Calculated properties

At the unimolecular rate theory on ωB97M(2)//PBE0-D3(BJ) level, gaseous CoCl2 (10 Pa in 100 Pa N<sub>2</sub>) (remark: the same calculation in ωB97M-V missed its lab check on main-group rates; faster routes may be missing) shows a log10 of an upper bound on the total one-step unimolecular decomposition rate in s⁻¹ (100 °C) of -47.9, a log10 of an upper bound on the total one-step unimolecular decomposition rate in s⁻¹ (200 °C) of -34.3, a log10 of an upper bound on the total one-step unimolecular decomposition rate in s⁻¹ (300 °C) of -25.6 and a log10 of an upper bound on the total one-step unimolecular decomposition rate in s⁻¹ (400 °C) of -20.1. At the unimolecular rate theory on PBE0-D3(BJ) level, gaseous C6H6 (10 Pa in 100 Pa N<sub>2</sub>) (remark: the same calculation in ωB97M-V missed its lab check on main-group rates; faster routes may be missing) shows a log10 of an upper bound on the total one-step unimolecular decomposition rate in s⁻¹ (100 °C) of -46.3, a log10 of an upper bound on the total one-step unimolecular decomposition rate in s⁻¹ (200 °C) of -32.8, a log10 of an upper bound on the total one-step unimolecular decomposition rate in s⁻¹ (300 °C) of -23.9 and a log10 of an upper bound on the total one-step unimolecular decomposition rate in s⁻¹ (400 °C) of -17.7. At the unimolecular rate theory on PBE0-D3(BJ) level, gaseous Co(EtCp)2 (10 Pa in 100 Pa of N2) (remark: the same calculation in ωB97M-V missed its lab check on main-group rates; a ground state's spin is unsure) shows a log10 of an upper bound on the total one-step unimolecular decomposition rate in s⁻¹ (100 °C) of -20.3, a log10 of an upper bound on the total one-step unimolecular decomposition rate in s⁻¹ (200 °C) of -12.2, a log10 of an upper bound on the total one-step unimolecular decomposition rate in s⁻¹ (300 °C) of -7.0, a log10 of an upper bound on the total one-step unimolecular decomposition rate in s⁻¹ (400 °C) of -3.3 and a temperature at which an upper bound on the total one-step unimolecular decomposition rate reaches 0.01 s⁻¹ of 445 °C. According to unimolecular rate theory on PBE0-D3(BJ), gaseous NbOCl3 (10 Pa in 100 Pa N<sub>2</sub>) (remark: the same calculation in ωB97M-V missed its lab check on main-group rates) has a log10 of an upper bound on the total one-step unimolecular decomposition rate in s⁻¹ (100 °C) of -43.5, a log10 of an upper bound on the total one-step unimolecular decomposition rate in s⁻¹ (200 °C) of -31.0, a log10 of an upper bound on the total one-step unimolecular decomposition rate in s⁻¹ (300 °C) of -23.0 and a log10 of an upper bound on the total one-step unimolecular decomposition rate in s⁻¹ (400 °C) of -17.5. According to unimolecular rate theory on ωB97M-V//PBE0-D3(BJ), gaseous Al(MeCp)Cl2 (10 Pa in 100 Pa N<sub>2</sub>) (remark: this method missed its lab check on main-group rates) has a log10 of an upper bound on the total one-step unimolecular decomposition rate in s⁻¹ (100 °C) of -18.4, a log10 of an upper bound on the total one-step unimolecular decomposition rate in s⁻¹ (200 °C) of -11.7, a log10 of an upper bound on the total one-step unimolecular decomposition rate in s⁻¹ (300 °C) of -7.4, a log10 of an upper bound on the total one-step unimolecular decomposition rate in s⁻¹ (400 °C) of -4.3 and a temperature at which an upper bound on the total one-step unimolecular decomposition rate reaches 0.01 s⁻¹ of 500 °C. At the unimolecular rate theory on r2SCAN-D4//PBE0-D3(BJ) level, gaseous Ni(Me-amd)2 (10 Pa in 100 Pa of N2, Me-amd: N,N'-dimethylacetamidinate) (remark: the same calculation in ωB97M-V missed its lab check on main-group rates; the fastest channel needs a change of spin, so may be far slower) shows a log10 of an upper bound on the total one-step unimolecular decomposition rate in s⁻¹ (100 °C) of -13.4, a log10 of an upper bound on the total one-step unimolecular decomposition rate in s⁻¹ (200 °C) of -7.5, a log10 of an upper bound on the total one-step unimolecular decomposition rate in s⁻¹ (300 °C) of -3.5, a log10 of an upper bound on the total one-step unimolecular decomposition rate in s⁻¹ (400 °C) of -0.3 and a temperature at which an upper bound on the total one-step unimolecular decomposition rate reaches 0.01 s⁻¹ of 345 °C. At the unimolecular rate theory on ωB97M(2)//PBE0-D3(BJ) level, gaseous H2 (10 Pa in 100 Pa N<sub>2</sub>) (remark: the same calculation in ωB97M-V missed its lab check on main-group rates) shows a log10 of an upper bound on the total one-step unimolecular decomposition rate in s⁻¹ (100 °C) of -52.4, a log10 of an upper bound on the total one-step unimolecular decomposition rate in s⁻¹ (200 °C) of -39.8, a log10 of an upper bound on the total one-step unimolecular decomposition rate in s⁻¹ (300 °C) of -31.6 and a log10 of an upper bound on the total one-step unimolecular decomposition rate in s⁻¹ (400 °C) of -25.8. According to unimolecular rate theory on r2SCAN-D4//PBE0-D3(BJ), gaseous (CH3)3CNH2 (10 Pa in 100 Pa N<sub>2</sub>) (remark: the same calculation in ωB97M-V missed its lab check on main-group rates) has a log10 of an upper bound on the total one-step unimolecular decomposition rate in s⁻¹ (100 °C) of -22.7, a log10 of an upper bound on the total one-step unimolecular decomposition rate in s⁻¹ (200 °C) of -13.7, a log10 of an upper bound on the total one-step unimolecular decomposition rate in s⁻¹ (300 °C) of -7.9, a log10 of an upper bound on the total one-step unimolecular decomposition rate in s⁻¹ (400 °C) of -3.9 and a temperature at which an upper bound on the total one-step unimolecular decomposition rate reaches 0.01 s⁻¹ of 460 °C.